First-principles data

[rev-vdW-DF2] α-cristobalite SiO2(101) with 4.9 single silanols per nm², band of the antisymmetric C-H stretch of CH3 bonded to N (the lower in wavenumber of 2 such; 6 modes per cell) at the reacting site after the step O-Mo(NMe2)3* → O-MoH(NMe2)2* + MeN=CH2 (earlier: Mo(NMe2)4 binds at O-H and loses NMe2 as HNMe2), 1.6 nm² cell (remark: the product may have lower forms): average length of the stretching bonds = 1.105 Å